According to r2SCAN-L, InCoF₆ [R-3] has a maximum site-projected spin moment of 3.127 μ_B.
According to HISS, the PdNiF₆ (11-20) surface [R-3] (9.8 Å film) has a maximum site-projected spin moment of 1.805 μ_B.
At the r2SCAN+rVV10 level, the CsCaMnCl₆ (1 0 0) surface [C2] (13.8 Å film) shows a maximum site-projected spin moment of 3.757 μ_B.
According to r²SCAN, LaRuSbO₆ [P312] has a maximum site-projected spin moment of 1.307 μ_B.
According to HSE12, the (100) surface of H2MnOCl2 [Pnma] (4.4 Å film) has a maximum site-projected spin moment of 4.611 μ_B.
At the GGA-PBEsol level, the Li₂TlMnBr₆ (1 0 0) surface [P-1] (20.8 Å film) shows a maximum site-projected spin moment of 3.839 μ_B.
At the HSE level, a neutral Mn vacancy in MnFeCo2 [I-4m2] (32-atom cell) shows a maximum site-projected spin moment of 3.698 μ_B.
According to r²SCAN, Sr at the Cs position (Sr_Cs) (19-fold site) in Cs₂NaGaF₆ [R-3m] (1 in 8) (remark: doubtful: two programs disagree under PBEsol) has a maximum site-projected spin moment of 0.223 μ_B.
At the GGA-PBEsol level, SrCa₂CuF₈ [P-1] shows a maximum site-projected spin moment of 0.708 μ_B.
At the LDA+U+SOC level, MnS2O6F2 [P-3] shows a maximum site-projected spin moment of 4.667 μ_B and a maximum on-site orbital magnetic moment (absolute value) of 0.001 μ_B.
At the SCAN+rVV10 level, ordered VW₀.₅Mo₀.₅Te₄ [P3m1] shows a maximum site-projected spin moment of 1.291 μ_B.
According to HISS, the ScVO₃ (11-20) surface [R-3] (5.1 Å film) has a maximum site-projected spin moment of 2.148 μ_B.
At the LDA+U level, the PbCuF₄ (0 1 0) surface [C2/m] (5.7 Å film) shows a maximum site-projected spin moment of 0.729 μ_B.
According to r²SCAN, a neutral vacancy on the Al sublattice (V_Al) in NpAl₃ [Pm-3m] (32-atom cell) (remark: doubtful) has a maximum site-projected spin moment of 3.832 μ_B.
According to HSE, the AgSnCrSe₃ (0 1 0) surface [Cmcm] (21.5 Å film) has a maximum site-projected spin moment of 3.070 μ_B.
At the LDA+U level, ScInGaCrO₆ [R3] shows a maximum site-projected spin moment of 2.826 μ_B.